Relaxed structures from a DFT study of Ce on Zn's site in Zn4SeS3 (P-43m)

They can include metastable forms and reference structures, such as a clean host or a free molecule. Learned potentials proposed many of the starting structures, and made any amorphous part.

A periodic cell (CeS18Se6Zn23, charge -2, net moment 2 μB), relaxed in DD-RSH-CAM:
48
Lattice="-5.4591 -5.4591 5.4591 -5.4591 5.4591 5.4591 -5.4591 0 -10.9182" pbc="T T T"
Zn -6.884 -1.416 -9.486
Zn -6.864 1.35 -6.781
S -7.977 -2.585 -5.793
Se -10.888 0.022 -5.453
S -8.215 2.755 -5.494
Se -5.547 -0.089 -5.378
Zn -4.094 1.306 -4.078
Zn -9.487 1.462 -4.06
Ce -9.37 -4.047 -3.888
Zn -7.197 -1.772 -3.687
S -10.881 2.768 -2.758
S -2.731 -0.017 -2.731
S -8.156 0.188 -2.708
S -11.238 -2.529 -2.614
Zn -9.115 -1.824 -1.728
Zn -7.216 -3.705 -1.646
Zn -12.183 1.312 -1.471
Zn -3.987 -1.406 -1.361
Zn -6.838 1.503 -1.378
Zn -9.538 4.006 -1.264
Se -10.781 -0.107 -0.114
Se -5.464 -0.014 -0.013
S -8.166 2.695 0.102
S -8.167 -2.687 0.296
Zn -12.155 -1.495 1.302
Zn -4.067 1.423 1.326
Zn -9.537 1.311 1.382
Zn -6.826 4.113 1.377
Zn -6.835 -1.319 1.52
S -10.826 -2.763 2.747
S -2.726 0.076 2.66
S -5.451 2.718 2.682
S -5.448 -2.69 2.774
S -8.171 0.05 2.815
S -10.727 2.711 2.767
S -13.368 -0.384 2.931
Zn -6.931 -4.007 3.997
Zn -4.027 -1.318 3.982
Zn -9.609 -1.291 4.079
Zn -6.839 1.458 4.094
Se -5.635 5.34 5.288
S -8.244 -2.675 5.4
Se -11.05 0.126 5.391
S -8.198 2.7 5.53
Zn -6.988 -1.305 6.799
Zn -9.637 1.394 6.831
S -8.262 0.07 8.16
Zn -9.514 -1.407 9.452

A periodic cell (CeS18Se6Zn23, charge -3, net moment 1 μB), relaxed in DD-RSH-CAM with forces of up to 0.11 eV/Å left:
48
Lattice="-5.4591 -5.4591 5.4591 -5.4591 5.4591 5.4591 -5.4591 0 -10.9182" pbc="T T T"
Zn -6.763 -1.301 -9.386
Zn -6.268 0.792 -7.308
Zn -9.46 3.953 -6.892
S -8.066 -2.635 -5.725
Se -10.895 0.048 -5.469
S -8.117 2.687 -5.548
Se -5.708 -0.169 -5.061
Zn -9.433 1.501 -4.113
Zn -4.177 1.278 -3.988
Ce -9.415 -4.165 -3.823
Zn -7.154 -1.715 -3.625
S -10.943 2.616 -2.763
S -2.734 0.008 -2.687
S -11.18 -2.459 -2.577
S -8.21 0.233 -2.639
Zn -7.181 -3.632 -1.675
Zn -9.166 -1.668 -1.66
Zn -9.965 4.43 -1.609
Zn -12.218 1.262 -1.405
Zn -3.965 -1.378 -1.296
Zn -6.933 1.606 -1.316
Se -10.795 -0.083 -0.014
Se -5.534 0.013 -0.032
S -8.292 2.85 0.037
S -8.258 -2.751 0.269
Zn -12.202 -1.533 1.31
Zn -4.132 1.437 1.327
Zn -6.887 4.125 1.347
Zn -9.476 1.397 1.365
Zn -6.882 -1.351 1.466
S -5.478 -2.687 2.745
S -2.848 0.056 2.653
S -5.495 2.749 2.674
S -10.844 -2.724 2.817
S -8.159 0.05 2.797
S -10.664 2.69 2.856
S -13.293 -0.364 3.023
Zn -6.941 -3.971 4.009
Zn -4.076 -1.338 4.007
Zn -9.599 -1.25 4.112
Zn -6.862 1.48 4.094
Se -5.611 5.335 5.206
Se -11.016 0.155 5.445
S -8.234 -2.654 5.45
S -8.139 2.758 5.577
Zn -6.936 -1.262 6.825
Zn -9.574 1.419 6.849
S -8.275 0.037 8.189

A periodic cell (CeS18Se6Zn23, charge -4, net moment 2 μB), relaxed in DD-RSH-CAM with forces of up to 0.15 eV/Å left:
48
Lattice="-5.4591 -5.4591 5.4591 -5.4591 5.4591 5.4591 -5.4591 0 -10.9182" pbc="T T T"
Zn -6.603 -1.153 -9.286
Zn -6.237 0.873 -7.282
Zn -9.433 3.956 -6.9
S -8.042 -2.622 -5.782
S -8.106 2.647 -5.572
Se -5.703 -0.218 -5.055
Zn -9.407 1.466 -4.107
Zn -4.176 1.248 -4.001
Ce -9.406 -4.125 -3.824
Zn -7.172 -1.789 -3.617
S -10.893 2.604 -2.759
S -2.74 -0.022 -2.677
S -5.403 2.7 -2.655
S -11.232 -2.412 -2.638
S -8.222 0.179 -2.622
Zn -7.283 -3.679 -1.654
Zn -9.177 -1.799 -1.67
Zn -9.974 4.52 -1.671
Zn -12.214 1.266 -1.43
Zn -3.958 -1.408 -1.264
Zn -6.964 1.587 -1.326
Se -10.796 -0.088 -0.027
Se -5.539 0.011 -0.032
S -8.281 2.83 0.067
S -8.24 -2.729 0.351
Zn -12.206 -1.551 1.275
Zn -4.144 1.437 1.32
Zn -9.515 1.41 1.386
Zn -6.88 4.109 1.362
Zn -6.887 -1.309 1.514
S -5.478 -2.676 2.744
S -2.847 0.099 2.653
S -5.493 2.744 2.69
S -8.183 0.079 2.835
S -10.684 2.651 2.929
S -13.281 -0.416 2.978
Zn -6.936 -3.984 3.993
Zn -4.049 -1.331 3.981
Zn -9.644 -1.26 4.089
Zn -6.882 1.521 4.133
Se -5.57 5.354 5.178
S -8.264 -2.668 5.405
Se -5.432 0.054 5.423
Se -11.035 0.147 5.454
S -8.088 2.821 5.644
Zn -6.979 -1.248 6.76
Zn -9.572 1.455 6.825
S -8.283 0.054 8.163

A periodic cell (CeS18Se6Zn23, charge +2), relaxed in HSE06:
48
Lattice="-5.4591 -5.4591 5.4591 -5.4591 5.4591 5.4591 -5.4591 0 -10.9182" pbc="T T T"
Zn -6.978 1.342 -6.798
S -8.05 -2.562 -5.653
Se -5.413 0.036 -5.51
S -8.226 2.726 -5.443
Zn -9.53 1.37 -4.072
Zn -6.752 -1.293 -4.037
Ce -9.351 -3.906 -3.906
S -10.898 2.734 -2.773
S -5.478 -2.728 -2.734
S -8.203 -0.021 -2.741
S -2.72 -0.027 -2.733
S -5.428 2.664 -2.726
S -11.102 -2.574 -2.597
Zn -12.245 1.352 -1.516
Zn -4.059 -1.393 -1.393
Zn -6.854 1.373 -1.393
Zn -6.749 -4.035 -1.294
Zn -9.503 -1.298 -1.297
Zn -9.55 3.92 -1.306
S -8.202 -2.738 -0.026
Se -10.96 0.044 0.047
Se -5.467 -0.02 -0.007
Se -0.01 0 -0.016
S -8.171 2.673 0.036
Zn -9.474 -4.081 1.408
Zn -12.22 -1.54 1.356
Zn -6.88 -1.387 1.383
Zn -9.502 1.392 1.449
Zn -4.1 1.415 1.362
Zn -6.854 4.041 1.409
S -5.49 -2.737 2.701
S -8.193 -0.019 2.736
S -2.736 0.024 2.669
S -5.463 2.715 2.735
S -13.493 -0.194 2.878
Zn -4.147 -1.313 3.92
Zn -6.908 -4.029 4.01
Zn -9.525 -1.413 4.035
Zn -4.047 4.018 4.015
Zn -6.868 1.389 4.051
S -8.207 -2.742 5.439
S -8.19 2.723 5.443
Se -10.887 -0.043 5.487
Se -5.467 -0.016 5.452
Zn -6.992 -1.315 6.778
Zn -9.535 1.426 6.836
Zn -6.904 4.022 6.862
S -8.236 0.028 8.19
